Compound; Symmetry; Case; experiment; Functional; Remark; Result
iron palladium (FePd); Pm-3m; external pressure of 1.5 GPa; -; GGA-PBEsol; not the ground state; calculated energy band gap 0.00 eV
wurtzite cadmium selenide; P63mc; -; bulk modulus = 55 GPa; LAK; -; bulk modulus B 49 GPa